wz-CoO(0001) with 5.7 bridging OH nm⁻², as a model of the native oxide on cobalt, reaction [C2H3O2]* + MoO2Cl2 → Cl* + [C2H3O2]MoO2Cl* at a full inhibitor layer of acetic acid (bound by AcOH + OH* → C2H3O2* + H2O; 5.7 per nm²), 1.40 nm² cell by r2SCAN+rVV10 (remark: not checked against measurements; from a constrained structure, not a true saddle) -> transition-state energy relative to the separated reactants -0.67 eV
bare Ir(111), surface Ir atom (bonded to 9 Ir, and to 2 C of the adsorbate; 0.1 Å above the adsorbate-free surface's top heavy atom; one of 2 alike) beside intact adsorbed aniline, coverage 0.98 per nm² by r2SCAN on r2SCAN+rVV10 geometries -> Bader effective charge of iridium in the ground state 0.05 e, Ir Bader charge (core-hole state, incl. hole charge) -0.11 e
gaseous Mo(iPrCp), name: (isopropylcyclopentadienyl)molybdenum by ωB97M-V//ωB97X-D3(BJ) -> Mo 4d AO contribution to the ionized MO (vertical ionization) 39 %, C 2p AO contribution to the ionized MO (vertical ionization) 29 %, Mo 5s AO contribution to the ionized MO (vertical ionization) 25 %, vacated-MO fraction outside the free atoms' occupied AO shells (vertical ionization) 6 %, root-mean-square radius of the orbital emptied on vertical ionisation 2.0 Å
a-SiO2 with a surface OH coverage of 4.1 per nm², reaction Ru(acac)2(CO)2 → Ru(acac)2(CO)* + CO (Ru(acac)2(CO)2 = bis(acetylacetonato)dicarbonylruthenium) at a full inhibitor layer of acetic acid (bound by AcOH + OH* → C2H3O2* + H2O; 3.4 per nm²), less one molecule per cell,, 1.45 nm² cell, gas at 10 Pa by transition-state theory on optB88-vdW//r2SCAN+rVV10 (remark: not checked against measurements; one patch of a glass that a learned potential made; the slab has a lower form; with estimated vibrations) -> log10(k/s⁻¹) from the adsorbed state at 250 °C -8.7
InGaZnO4 in a low-density amorphous state at 4.75 g/cm³, O atom (bonded to 3 In and 1 Zn; 3.99 Å from the defect) at interstitial H (charge -1; as a hydroxyl; nearest metals In at 2.6 Å, Zn at 2.7 Å, In at 2.7 Å, Ga at 3.0 Å and Ga at 3.1 Å) by LAK on r2SCAN geometries (remark: such values missed their lab check; a learned potential made the glass; metals trap two of the electrons, and in HSE06 such forms are almost never as stable as charge +1) -> ¹⁷O quadrupole coupling C_Q (eQV_zz/h) 2.75 MHz
Si2H6(a) → SiH3SiH2(a) + H(a) on the Mo(111) facet by optB88-vdW//rev-vdW-DF2 (remark: not checked against measurements) -> reaction energy for separately adsorbed reactants and products -1.45 eV
rupture of the Si–N linkage of Si(OH)2F–NHSiH3 (a molecular model of silicon nitride) on reaction with the F⁻ ion in water, 3 further explicit waters, etchant at 1 mol/L, associative path by r2SCAN-D4/SMD//B3LYP-D4 (remark: this method missed its lab check; ωB97M-V's Si-N barriers are far below those from measured etch rates) -> largest free energy barrier at 25 °C measured from the reactants or any preceding minimum 45.0 kJ mol⁻¹, log10 of the Eyring rate constant per bond (s⁻¹) at 25 °C and 1 M etchant 4.9
wurtzite ZnO (P63mc), Na on Zn's site, charge -1 by r2SCAN -> radial distance R of the 3 nearest O atoms from Na 2.17 Å, Na–O bond-stretching stiffness for each of the 3 O atoms closest to Na 3.8 eV/Å², Na–O distance (4th nearest O atom) 2.20 Å, spring constant along the line from sodium to the 4th closest oxygen atom 3.1 eV/Å²
W (110), bare, reaction [CH2O]* + HfI4 → I* + [CH2O]HfI3* at a full inhibitor layer of trimethoxy(propyl)silane (bound by Si(nPr)(OMe)3 → SiC5H13O2* + CH2O* + ½ H2; 2.0 per nm²), 1.48 nm² cell by optB88-vdW//r2SCAN+rVV10 (remark: not checked against measurements; from a constrained structure, not a true saddle; the true top may be higher) -> transition-state energy relative to the separated reactants -0.06 eV, E_TS − E_IS, with the adsorbed state as initial state (IS) 0.86 eV
bare HfO2(-111) in the monoclinic phase, reaction HfCp(NMe2)3 → Hf(C5H5)(NMe2)2* + NMe2* (dissociative adsorption), 1.31 nm² cell by rev-vdW-DF2//r2SCAN+rVV10 (remark: not checked against measurements) -> ΔE_rxn from the separated reactants to the product -2.27 eV, reaction energy at the most stable site found, from separated reactants to product -3.19 eV
gas-phase reaction Zn(SiMe3)2 → Zn(SiMe3) + SiMe3 by a collision-limit estimate on PBE0-D3(BJ) (remark: not checked against measurements) -> log10 of the upper-bound first-order rate constant (s⁻¹) in the high-pressure limit at 200 °C -8.2, log10 of the upper-bound first-order rate constant (s⁻¹) in the high-pressure limit at 300 °C -3.4, log10 of the upper-bound first-order rate constant (s⁻¹) in the high-pressure limit at 400 °C -0.1
β-Si3N4(0001) with 6.0 NH2 and 6.0 NH per nm², reaction N-H* + Ti(OiPr)4 → N-Ti(OiPr)3* + iPrOH (first ligand exchange), 1.50 nm² cell by r2SCAN+rVV10 -> Bader charge of the reacting H atom at the transition state 0.56 e, Bader charge of the reacting Ti atom at the transition state 2.26 e, Bader charge of the reacting O atom at the transition state -1.21 e
a-Al2O3 with a surface OH coverage of 7.2 per nm², reaction Mo(CO)6 → Mo(CO)5* + CO at a full inhibitor layer of 2,2,6,6-tetramethyl-3,5-heptanedione (enol) (bound by Hthd + OH* → C11H19O2* + H2O; 1.8 per nm²), less one molecule per cell,, 1.11 nm² cell by rev-vdW-DF2//r2SCAN+rVV10 (remark: not checked against measurements; one patch of a glass that a learned potential made; the slab has a lower form) -> transition-state energy relative to the separated reactants 0.59 eV, E_TS − E_IS, with the adsorbed state as initial state (IS) 1.15 eV, reaction energy to the adsorbed products, relative to the separated reactants -0.03 eV, overall reaction energy, separated reactants to separated products 0.16 eV
titanium-doped Hf0.5Zr0.5O2, monoclinic P21/c polymorph, 6.25% cation-site doping, clamped to the polar phase's (001) plane at +1% biaxial strain, in its own lowest orientation, one quasi-random Hf15Zr15Ti2O64 cell by r2SCAN+rVV10 -> average Born effective charge of Ti 5.08 e, average Born effective charge of Hf 5.20 e, average Born effective charge of Zr 5.27 e, average Born effective charge of O -2.61 e
the gas-phase insertion TaI5 + SiCl2 → Ta(SiCl2I)I4 by ωB97X-D3(BJ) (remark: the bond is only partly broken in the product) -> r_Ta–I (broken bond, product geometry) 3.01 Å, product Mayer bond order for the broken tantalum–iodine bond 0.50, interatomic distance R(Ta-Si) of the newly created bond in the product 2.57 Å, Mayer bond order (MBO) of the newly formed Ta–Si bond in the product 0.87, interatomic distance R(Si-I) of the newly created bond in the product 2.49 Å, Mayer bond order (MBO) of the newly formed Si–I bond in the product 0.92
isolated neutral Ti–Cu diatomic system, lowest electronic state found by scalar-relativistic r2SCAN -> highest occupied molecular orbital energy at a separation of 0.2 Å -4.37 eV, highest occupied molecular orbital energy at a separation of 0.25 Å -4.63 eV, highest occupied molecular orbital energy at a separation of 0.3 Å -4.96 eV, highest occupied molecular orbital energy at a separation of 0.35 Å -5.25 eV, highest occupied molecular orbital energy at a separation of 0.4 Å -3.74 eV, highest occupied molecular orbital energy at a separation of 0.45 Å -5.09 eV